We ran DFT-HSE06 on InGa₂N₃ [P3m1, No. 156] and found that its calculated band gap Eg is 1.59 eV. When ordered SrZr₀.₅Ti₀.₅O₃ [I4/m, No. 87] (pressure: 8 GPa) is calculated with r2SCAN+rVV10, the calculated band gap Eg is 3.30 eV. We ran GLLB-SC on MgCdHF₃ [Cmcm, No. 63] (+0.5% isotropic strain within the (001) plane) and found that its calculated band gap Eg is 7.08 eV. When TaTi₅C₄Si₂ [P3̄m1, No. 164] (+6.75% shear, axes [11̄00] and [112̄0]) is calculated with PW91, the calculated band gap Eg is 0.00 eV. We ran DFT-PBE on Hf₃NbC₄ [Pm3̄m, No. 221] (pressure: 16 GPa) and found that its calculated band gap Eg is 0.00 eV. We ran rVV10 on Ge₂SbGaS₅ [P3m1, No. 156] and found that its calculated band gap Eg is 0.27 eV. When Ba₂MgCl₆ [P3̄m1, No. 164] is calculated with AM05, the calculated band gap Eg is 3.71 eV. When PbF₄ [I4/mmm, No. 139] is calculated with WC, the calculated band gap Eg is 1.96 eV.